{"formula": "MIM capacitor of t-phase (P42/nmc) Hf0.5Zr0.5O2 (100) with its Ti-terminated TiN(111) top and bottom electrodes shorted", "case": "8 cation planes thick, ordered alloy, clamped to the polar phase's lattice, pseudocubic indices, fourfold axis in the plane along the polar phase's long axis, rock-salt TiN strained to fit the film, abrupt single-domain model", "xc": "r²SCAN+rVV10", "remark": "not checked against measurements; the reference film became distorted at an interface", "energy relative to the same capacitor with the film in the polar phase [meV per formula unit]": 30, "part of the energy relative to the polar capacitor that comes from the two interfaces and the field [J/m²]": -0.32}